Calculations on a (10-10) slab of Rb2LiRhBr6 (P-3m1, #164) (6.3 Å slab) with PET-MAD-S 1.6 (machine-learned potential) yield a γ_surf of 0.1 J/m2.
Calculations on a (010) slab of ZrTaW2C4 (P2_1/m, #11) (4.7 Å slab) with DFT (r2SCAN) yield a γ_surf of 3.2 J/m2.
With DFT (r2SCAN), we obtain for a (100) slab of Th2NSbO (I-4m2, #119) (10.0 Å slab) (remark: doubtful: it includes the strain energy of another functional's geometry) a γ_surf of 1.5 J/m2.
Calculations on a (100) slab of SrAuP (I-4m2, #119) (6.4 Å slab) with DFT (r2SCAN) yield a γ_surf of 1.0 J/m2.
Calculations on the (101) surface of CaPd4Sn2 (I4/mcm) (8.7 Å film) with DFT-PBEsol yield a γ_surf of 1.3 J/m2.
Calculations on the (11-20) surface of TaCu2 (P6/mmm) (10.5 Å film) with PET-OMat-S (machine-learned potential) yield a γ_surf of 2.0 J/m2.
With DFT (r2SCAN), we obtain for the (110) surface of YbIr (Pm-3m) (13.9 Å film) a γ_surf of 1.5 J/m2.
With PET-MAD-S 1.6 (machine-learned potential), we obtain for a (11-20) slab of Ag3Al4 (R-3m, #166) (7.4 Å slab) a γ_surf of 1.0 J/m2.
With DFT (r2SCAN), we obtain for the (100) surface of Ba4SbBiO (I4mm) (5.2 Å film) a γ_surf of 0.4 J/m2.
Calculations on the (110) surface of Ti13Ni2 (P-1) (8.3 Å film) with r²SCAN+rVV10 (remark: doubtful: it includes the strain energy of another functional's geometry) yield a γ_surf of 2.4 J/m2.
With BEEF-vdW, we obtain for a (100) slab of AuAgIn (P4/nmm, #129) (8.9 Å slab) (remark: doubtful: it includes the strain energy of another functional's geometry) a γ_surf of 0.6 J/m2.
With SevenNet-l3i5 (machine-learned potential), we obtain for a (100) slab of WRh3 (Pmmn, #59) (8.6 Å slab) a γ_surf of 1.8 J/m2.
With hybrid DFT (HSE06), we obtain for a (11-20) slab of yttrium fluoroselenide (P6_3/mmc, #194) (7.9 Å slab) a γ_surf of 0.6 J/m2.
With DFT-PBEsol, we obtain for a (0001) slab of Ta2Nb5 (R-3m, #166) (6.6 Å slab) a γ_surf of 3.0 J/m2.
Calculations on the (100) surface of LaPtAuSi2 (P4/nmm) (10.8 Å film) with SCAN+rVV10 (remark: doubtful: it includes the strain energy of another functional's geometry) yield a γ_surf of 1.6 J/m2.
With r²SCAN+rVV10+SOC, we obtain for the (100) surface of CuGa2AsTe2 (I-4m2) (6.2 Å film) (remark: doubtful: it includes the strain energy of another functional's geometry) a γ_surf of 0.7 J/m2.